Q: What does SCAN give for Sc4B7C [Pmm2] (middle pair) (remark: doubtful: it includes the strain energy of another functional's geometry)?
A: The binding energy Eb of the defect pair (negative for attraction) is 0.131 eV.

Task: estimate the HSE06 result for Mg7AgSi4 [Cm, #8] (middle impurity pair) (remark: doubtful: it includes the strain energy of another functional's geometry).
Answer: binding energy Eb of the defect pair (negative for attraction) 0.566 eV

Task: estimate the GGA-PBEsol result for Sr3Ca15Bi2Te16 [C2/m, #12] (middle impurity pair).
Answer: binding energy Eb of the defect pair (negative for attraction) -0.179 eV

Task: estimate the HSE06 result for Nb5PdSe8 [Pm, #6] (widely separated impurity pair) (remark: doubtful: it includes the strain energy of another functional's geometry).
Answer: binding energy Eb of the defect pair (negative for attraction) 0.075 eV